Calculations on Al$_{Mg}$ (12-fold site) in Mg6 Sr1 Zn4 in P$\bar{6}$m2, #187 (substitution level 1/18) with DFT-r2SCAN yield a lattice constant a of 7.697 Å, a lattice constant c of 4.484 Å, a mean distance from the doped site to its 12 nearest neighbours of 3.056 Å and a change in volume per atom of -1.188 %. Calculations on an orthorhombic AgInSe$_2$(010) slab (thickness t = 12.8 Å) with optB86b-vdW (remark: doubtful: it includes the strain energy of another functional's geometry) yield a surface energy of 0.40 J/m². With rev-vdW-DF2, we obtain for neutral V$_{Se}$ (next to 3 W) in S4 Se4 Ta1 W3 in Pmm2, #25 (24-atom supercell, elemental reference states) a formation energy of 3.24 eV. With DFT-HSE06, we obtain for neutral Sn$_{Pd}$ (next to 1 In, 4 Mn and 3 Sn) in In1 Mn2 Pd4 Sn1 in R$\bar{3}$m, #166 (32-atom supercell, elemental reference states) (remark: doubtful: it includes the strain energy of another functional's geometry) a formation energy of 3.14 eV.